Computed values

With HSE06, we obtain for Al12AuPtSr2 (I4/mmm, No. 139) an average volume per atom of 20.2 Å³/atom.